DFT results

We ran r2SCAN meta-GGA on BaZnGa2 (R-3m) and found that its electrons per atom (filled shells, Ga 4p) is 2.7 and its band centre from the Fermi level (filled shells, Ga 4p) is -2.47 eV.
We ran r²SCAN+rVV10 on C34H32Cl4CuN6O2 (P-1) and found that its electrons per atom (filled shells, N 2p) is 3.0, its band centre from the valence band top (filled shells, N 2p) is -5.42 eV, its electrons per atom (filled shells, H 1s) is 0.7, its band centre from the valence band top (filled shells, H 1s) is -5.93 eV, its electrons per atom (filled shells, Cu 3d) is 9.3 and its band centre from the valence band top (filled shells, Cu 3d) is -2.39 eV.
When Au7GaGe2 (Cmmm, orthorhombic) is calculated with r2SCAN meta-GGA, the electrons per atom (filled shells, Ge 4s) is 1.6, the band centre from the Fermi level (filled shells, Ge 4s) is -8.98 eV, the electrons per atom (filled shells, Ge 4p) is 2.9 and the band centre from the Fermi level (filled shells, Ge 4p) is -3.73 eV.
When YNi2Tl (Pmma, orthorhombic) is calculated with r2SCAN meta-GGA, the electrons per atom (filled shells, Tl 6p) is 2.3 and the band centre from the Fermi level (filled shells, Tl 6p) is -2.73 eV.
We ran r2SCAN meta-GGA on Mg2InGa2 (P4/mbm, tetragonal) and found that its electrons per atom (filled shells, In 5s) is 1.4, its band centre from the Fermi level (filled shells, In 5s) is -4.97 eV, its electrons per atom (filled shells, In 5p) is 2.2, its band centre from the Fermi level (filled shells, In 5p) is -3.34 eV, its electrons per atom (filled shells, Ga 4s) is 1.4 and its band centre from the Fermi level (filled shells, Ga 4s) is -6.14 eV.
When TiGeVO6 (P4_2nm, tetragonal) is calculated with r²SCAN+U, the electrons per atom (filled shells, Ti 3d) is 1.8, the band centre from the valence band top (filled shells, Ti 3d) is -3.95 eV, the electrons per atom (filled shells, Ge 4s) is 0.6, the band centre from the valence band top (filled shells, Ge 4s) is -8.24 eV, the electrons per atom (filled shells, Ge 4p) is 0.9 and the band centre from the valence band top (filled shells, Ge 4p) is -5.47 eV.
We ran r2SCAN meta-GGA on IrPdGa2 (P4/mmm) and found that its electrons per atom (filled shells, Ir 5d) is 8.1, its band centre from the Fermi level (filled shells, Ir 5d) is -3.38 eV, its electrons per atom (filled shells, Pd 4d) is 9.3, its band centre from the Fermi level (filled shells, Pd 4d) is -3.77 eV, its electrons per atom (filled shells, Ga 4s) is 1.0 and its band centre from the Fermi level (filled shells, Ga 4s) is -8.05 eV.
We ran r²SCAN+U on PbYPuO6 (P-31c, trigonal) and found that its electrons per atom (filled shells, Pu 6d) is 1.6, its band centre from the valence band top (filled shells, Pu 6d) is -3.64 eV, its electrons per atom (filled shells, Pu 5f) is 4.7, its band centre from the valence band top (filled shells, Pu 5f) is -2.24 eV, its electrons per atom (filled shells, O 2p) is 4.6 and its band centre from the valence band top (filled shells, O 2p) is -2.46 eV.
We ran r2SCAN meta-GGA on LaMg2PtSi (I4mm, tetragonal) and found that its electrons per atom (filled shells, Si 3p) is 3.6 and its band centre from the Fermi level (filled shells, Si 3p) is -2.22 eV.
We ran r²SCAN+U+rVV10 on K2SrMnCl6 (P21/c) and found that its electrons per atom (filled shells, K 3p) is 6.0, its band centre from the valence band top (filled shells, K 3p) is -11.81 eV, its electrons per atom (filled shells, Mn 3d) is 5.2, its band centre from the valence band top (filled shells, Mn 3d) is -2.49 eV, its electrons per atom (filled shells, Cl 3p) is 5.8 and its band centre from the valence band top (filled shells, Cl 3p) is -1.79 eV.
We ran r2SCAN meta-GGA on AgCrO4 (Cmcm, orthorhombic) and found that its electrons per atom (filled shells, Ag 4d) is 9.3, its band centre from the Fermi level (filled shells, Ag 4d) is -3.13 eV, its electrons per atom (filled shells, Cr 3d) is 3.9, its band centre from the Fermi level (filled shells, Cr 3d) is -4.43 eV, its electrons per atom (filled shells, O 2p) is 4.7 and its band centre from the Fermi level (filled shells, O 2p) is -3.28 eV.
We ran r2SCAN meta-GGA on PdAu2Bi (Pmmn, orthorhombic) and found that its electrons per atom (filled shells, Pd 4d) is 9.4, its band centre from the Fermi level (filled shells, Pd 4d) is -2.55 eV, its electrons per atom (filled shells, Au 5d) is 9.7, its band centre from the Fermi level (filled shells, Au 5d) is -4.21 eV, its electrons per atom (filled shells, Bi 6s) is 1.9 and its band centre from the Fermi level (filled shells, Bi 6s) is -10.80 eV.
When BaWF7 (P2_1/c, monoclinic) is calculated with r²SCAN+U, the electrons per atom (filled shells, Ba 5p) is 5.9, the band centre from the valence band top (filled shells, Ba 5p) is -10.75 eV, the electrons per atom (filled shells, W 5d) is 2.9, the band centre from the valence band top (filled shells, W 5d) is -5.74 eV, the electrons per atom (filled shells, F 2p) is 5.6 and the band centre from the valence band top (filled shells, F 2p) is -4.66 eV.
When NaGe3SbTe5 (R3m, rhombohedral) is calculated with r²SCAN+rVV10, the electrons per atom (filled shells, Ge 4s) is 1.9, the band centre from the valence band top (filled shells, Ge 4s) is -7.27 eV, the electrons per atom (filled shells, Ge 4p) is 2.2, the electrons per atom (filled shells, Sb 5s) is 1.9, the band centre from the valence band top (filled shells, Sb 5s) is -8.73 eV and the electrons per atom (filled shells, Sb 5p) is 2.7.
We ran r²SCAN+rVV10 on C6H4BrClO (P2_1/c, monoclinic) and found that its electrons per atom (filled shells, Br 4p) is 5.0, its band centre from the valence band top (filled shells, Br 4p) is -2.54 eV, its electrons per atom (filled shells, Cl 3p) is 5.0 and its band centre from the valence band top (filled shells, Cl 3p) is -3.27 eV.
We ran r²SCAN+rVV10 on C9H10EuN3O9 (P-1) and found that its electrons per atom (filled shells, Eu 5d) is 1.1, its band centre from the valence band top (filled shells, Eu 5d) is -4.31 eV, its electrons per atom (filled shells, Eu 4f) is 6.2, its band centre from the valence band top (filled shells, Eu 4f) is -1.14 eV, its electrons per atom (filled shells, C 2p) is 2.5 and its band centre from the valence band top (filled shells, C 2p) is -5.03 eV.